DFT results

crystal & system & method & remark & Fermi level above the 4H-SiC VBM at which charge states +2 and +1 have equal formation energy [eV] \\
\hline
La on Si's site with added H near the interface of nitrided SiO2 on the polar faces of 4H-SiC & 2.9 Å into the 4H-SiC from interface 1, the Si face, (0001), of 4H-SiC against nitrided SiO2 & TASK & one site in one model; one charge is only metastable; a broken-symmetry spin state; not checked against measurements & -0.34 \\